Computed values

crystal & symmetry & case & theory & energy relative to the unstrained structure [meV per atom] & longitudinal stress in uniaxial tension (+) or compression (−) [GPa] \\
\hline
Sc$_{2}$PbZrO$_{6}$ & Pmn2$_{1}$, no. 31 & under uniaxial strain of +4.5% in the [100] direction, other dimensions fixed & MACE-MPA-0 (machine-learned potential) & 15.04 & 7.773 \\